When the (101) ZnNi4O5 surface (No. 12) (terminated by ZnNi4O5 over ZnNi4O5, from the bulk band edges) is calculated with hybrid DFT (HSE06), the ionization energy is 5.65 eV.

We ran r2SCAN+U on the (011) farringtonite-type cobalt phosphate surface (terminated by O (out of PO) over Co, O, P (out of PO) and O, from the bulk band edges) and found that its ionization energy is 7.24 eV.

When the (013) DySBr surface (No. 59) (terminated by Br over Dy, Br, 2 S, Dy and Br, from the bulk band edges) is calculated with hybrid DFT (HSE06) (remark: 4f levels left out), the ionization energy is 7.30 eV.

We ran DFT (r2SCAN) on the (100) Ta2NbO7F surface (No. 65) (terminated by 2 O over Ta2NbO3F, from the bulk band edges) and found that its ionization energy is 7.60 eV.

We ran hybrid DFT (HSE06) on the (001) Zr2FePdBi2 surface (No. 122) (terminated by FePd over Zr2Bi2, from the bulk band edges) and found that its ionization energy is 4.41 eV.

We ran hybrid DFT (HSE06) on the (01-18) surface of MgHgTe2 (R3m) (ending in HgTe (out of MgHgTe2) over MgHgTe2, from the bulk band edges) and found that its ionization energy is 5.80 eV.

When the (110) Mg4B6O13 surface (No. 217) (terminated by half a layer of B over 2 O, from the bulk band edges) is calculated with DFT (r2SCAN), the ionization energy is 7.77 eV.

We ran hybrid DFT (HSE06) on the (001) HfTi2Ni4Sb4 surface (No. 121) (terminated by 2 Ni over Sb, from the bulk band edges) and found that its ionization energy is 4.48 eV.

When the (001) surface of SrCo2(PO4)2 (P-1) (ending in O over Co, from the bulk band edges) is calculated with r2SCAN+U, the ionization energy is 7.89 eV.

We ran hybrid DFT (HSE06) on the (110) half-Heusler lithium zinc nitride surface (terminated by LiZnN over LiZnN, from the bulk band edges) and found that its ionization energy is 4.19 eV.

When the (01-15) surface of GdCuO2 (R-3m) (ending in half a plane of Cu over GdO2, from the bulk band edges) is calculated with hybrid DFT (HSE06), the ionization energy is 5.10 eV.

When the (100) surface of CsLa(SO4)2 (P21/c) (ending in Cs over 2 O, from the bulk band edges) is calculated with DFT (r2SCAN), the ionization energy is 5.92 eV.

We ran hybrid DFT (HSE06) on the (102) Cu2InAlS4 surface (No. 82) (terminated by S over Cu2InAlS3, from the bulk band edges) and found that its ionization energy is 6.17 eV.

When the (10-11) Sr4NiO6 surface (No. 167) (terminated by half a layer of Ni over O, from the bulk band edges) is calculated with hybrid DFT (HSE06), the ionization energy is 5.73 eV.

When the (311) surface of Sr2CoNbO6 (Fm-3m) (ending in half a plane of Nb over SrO3, from the bulk band edges) is calculated with r2SCAN+U, the ionization energy is 5.82 eV.

We ran DFT (r2SCAN) on the (10-11) ordered MgSe0.5S0.5 surface (No. 166) (terminated by half a layer of Se over Mg, from the bulk band edges) and found that its ionization energy is 5.93 eV.

When the (10-13) PtP2O6F2 surface (No. 147) (terminated by F over half a layer of O, P (out of PtP2), half a layer of O, F, O, half a layer of O, PtP (out of PtP2), half a layer of O, F, O, O and 2 O, from the bulk band edges) is calculated with r2SCAN+rVV10, the ionization energy is 7.82 eV.

We ran r2SCAN+rVV10 on the (0001) surface of Ta2Mo2O11 (R-3m) (ending in O over Mo, from the bulk band edges) and found that its ionization energy is 9.01 eV.

We ran hybrid DFT (HSE06) on the (10-10) Na6MnTe4 surface (No. 186) (terminated by Na over 2 Na, from the bulk band edges) and found that its ionization energy is 4.12 eV.

When the (015) ordered Cd0.5Zn0.5Se surface (No. 62) (terminated by Zn over Se, from the bulk band edges) is calculated with hybrid DFT (HSE06), the ionization energy is 5.69 eV.

When the (01-12) surface of Cr2O3 (R-3c) (ending in O over Cr, from the bulk band edges) is calculated with hybrid DFT (HSE06), the ionization energy is 6.73 eV.

We ran r2SCAN+rVV10 on the (130) zirconium triselenide surface (No. 63) (terminated by Se over Se and ZrSe, from the bulk band edges) and found that its ionization energy is 5.43 eV.

When the (110) Ag3Rh(PO4)2 surface (No. 12) (terminated by AgO (out of AgPO) over P (out of AgPO) and 2 O, from the bulk band edges) is calculated with DFT (r2SCAN), the ionization energy is 5.96 eV.

When the (21-30) cesium magnesium bromide surface (No. 194) (terminated by half a layer of Br over Br (out of CsBr), Cs (out of CsBr), half a layer of Br and 2 Mg, from the bulk band edges) is calculated with r2SCAN+rVV10, the ionization energy is 6.78 eV.

When the (010) SrYAgTe3 surface (No. 63) (terminated by Sr over 2 Te, from the bulk band edges) is calculated with hybrid DFT (HSE06), the ionization energy is 3.65 eV.

We ran r2SCAN+U on the (011) V2SiO5 surface (No. 70) (terminated by half a layer of V over O, from the bulk band edges) and found that its ionization energy is 5.62 eV.

When the (110) Be2GeSiAs4 surface (No. 82) (terminated by As over BeSi, from the bulk band edges) is calculated with DFT (r2SCAN), the ionization energy is 5.30 eV.

We ran r2SCAN+rVV10 on the (100) C2H2F3KO4S surface (No. 14) (terminated by F over F and H, from the bulk band edges) and found that its ionization energy is 7.18 eV.

When the (110) Ba2PtO3 surface (No. 71) (terminated by Ba2PtO2 over O, from the bulk band edges) is calculated with hybrid DFT (HSE06), the ionization energy is 3.55 eV.

We ran hybrid DFT (HSE06) on the (131) surface of Mg5NiO6 (C2/m) (ending in Mg5NiO6 over Mg5NiO6, from the bulk band edges) and found that its ionization energy is 5.78 eV.

We ran r2SCAN+U on the (100) orthorhombic bismuth ferrite surface (terminated by 2 O over Bi, from the bulk band edges) and found that its ionization energy is 5.96 eV.

When the (201) surface of La2S3 (Pnma) (ending in La (out of LaS) over half a plane of S, S (out of LaS), S, La (out of LaS), S, half a plane of S, S (out of LaS) and 4 La, from the bulk band edges) is calculated with hybrid DFT (HSE06), the ionization energy is 5.50 eV.